H⁺ attached to O at the 180° (100) DW in polar o-phase HfO$_{2}$ (Pca2_1) (with the tetragonal pattern reversed and the polar layers in register, charge +1, defect at (0.25, 0.25, 0.25) of the non-polar parent's cell, 4-fold O site, one defect per 51 Å² of wall, wall moving with oxygen crossing the cation plane) was studied in r2SCAN on r2SCAN+rVV10 geometries (remark: not checked against measurements), where its barrier for the same area of wall without the defect equals 0.090 eV.